Simulation summary

The reaction SiH2(g) + H* → SiH3* (insertion in a surface bond) at a surface In atom on H-terminated InN(0001) (three-quarters of the surface atoms H-terminated, A = 1.30 nm² per cell) was studied in r2SCAN+rVV10 (remark: a structure isn't fully relaxed), where its ZPE correction to the adsorption energy of the unreacted adsorbed state equals 0.14 eV. Within r2SCAN+rVV10, the P21/c monoclinic phase of Hf0.5Zr0.5O2 with Mg dopants on 6.25% of cation sites and W co-dopants on 6.25% (zero pressure, one Hf14Zr14Mg2W2O64 SQS) (remark: not checked against measurements) is found to have a calculated energy gap (counting any defect levels) of 2.83 eV. a Ga dangling bond (backed by three N) near the interface of SiO2 on the polar faces of GaN (0.7 Å into the GaN from interface 1, the Ga face, (0001), of GaN against SiO2, total charge 0, reaction: Ga-H + HF → Ga-F + H2) was studied in HISS (remark: one path at one site in one model; an end point may not be fully relaxed; not checked against measurements), where its energy of the separated products relative to the separated reactants equals -0.62 eV. Cu on Al's site in rhombohedral LaAlO3 in R-3c (net spin 1 μB at charge +1 and 2 μB at charge 0) was studied in HISS + one-dimensional multiphonon theory with HSE06 coupling (remark: such values missed their lab check badly, and real capture can be far faster), where its direct MPE hole capture cross section at 300 K (initial charge 0) equals 1.4e-16 cm². Ta diffusion along the Σ5 (001) twist GB in fcc Rh was studied in DFT (PBEsol) (remark: the same calculation in r2SCAN missed its lab check; may depend on the cell's width), where its diffusion barrier of the Ta interstitial or interstitialcy along [310] equals 1.21 eV and its diffusion barrier of the Ta interstitial or interstitialcy along [-130] equals 1.23 eV. gaseous Cr(CO)5(OH2) (name: aquapentacarbonylchromium) was studied in ωB97M-V//ωB97X-D3(BJ) (remark: not checked against measurements; the double hybrid and the other functionals disagree), where its IP_vert equals 7.37 eV and its E(neutral) − E(anion) with both at the neutral equilibrium geometry equals 0.55 eV. Within HISS, a platinum atom occupying an aluminum lattice site in AlN (net spin moment: 2 μB for charge -1, 1 μB for charge -2) (remark: this method missed its lab check) is found to have a (-/2-) double acceptor level above the valence band of 4.15 eV and a (-/2-) double acceptor level below the conduction band of 2.47 eV. Within rev-vdW-DF2, CH3* on Ir(100) (in-plane cell area 1.19 nm²) (remark: a forced packing, past saturation) is found to have a work function for an areal density of 10.9 adsorbates per nm² of 4.57 eV, an average Bader charge per adsorbate at a coverage of 10.9 nm⁻² of -0.15 e, a work function for an areal density of 11.8 adsorbates per nm² of 4.56 eV and an average Bader charge per adsorbate at a coverage of 11.8 nm⁻² of -0.14 e.